Calculated properties

We ran a mean-field microkinetic model on optB88-vdW//rev-vdW-DF2 (worse than guessing on published processes) on thermal ALD of ZrAl3 on Al-terminated D023-ZrAl3(110) from ZrF4, then Al(CH3CH(CH2)CH3)3 (doses: 10 Pa for 2 s then 100 Pa for 10 s, with 5 s purges) (remark: this model missed its lab check; no growth of ZrAl3; that may be false, as this functional puts deposition too far uphill; the co-reactant alone keeps depositing its own metal) and found that its net Al growth per cycle (100 °C) is 0.00 atoms/nm² and its net Zr growth per cycle (100 °C) is 0.00 atoms/nm².
We ran a mean-field microkinetic model on r²SCAN+rVV10//rev-vdW-DF2 (worse than guessing on published processes) on an AB-type thermal ALD process for NiAl (A = CpNi(η³-allyl), B = Al(C$_{2}$H$_{5}$)$_{3}$) on NiAl(100) with Al termination (doses: 10 Pa for 2 s then 100 Pa for 10 s, with 5 s purges) (remark: this model missed its lab check; growth from the precursor alone may be false; the precursor already loosens a ligand as it lands; the model has no sink for the precursor's carbon, so any that stays limits growth; no growth of NiAl, with solid C favoured; that may be false, as this functional puts deposition too far uphill; the co-reactant alone keeps depositing its own metal; not yet steady) and found that its net Al growth per cycle (200 °C) is 0.013 atoms/nm², its net Ni growth per cycle (200 °C) is 0.021 atoms/nm², its net Al growth per cycle (300 °C) is 0.073 atoms/nm² and its net Ni growth per cycle (300 °C) is 0.049 atoms/nm².
We ran a mean-field microkinetic model on RPBE//rev-vdW-DF2 (worse than guessing on published processes) on the Ru(acac)3/Al(C$_{2}$H$_{5}$)$_{3}$ thermal ALD process for RuAl on Al/Ru-terminated RuAl(110) (doses: 10 Pa for 2 s then 100 Pa for 10 s, with 5 s purges, acac: acetylacetonate) (remark: this model missed its lab check; the precursor already loosens a ligand as it lands; the model has no sink for the precursor's carbon, so any that stays limits growth; no growth of RuAl, with solid C favoured; that may be false, as this functional puts deposition too far uphill) and found that its net Al growth per cycle (100 °C) is 0.00 atoms/nm², its net Ru growth per cycle (100 °C) is 0.00 atoms/nm², its net Al growth per cycle (200 °C) is 0.0055 atoms/nm² and its net Ru growth per cycle (200 °C) is 0.00 atoms/nm².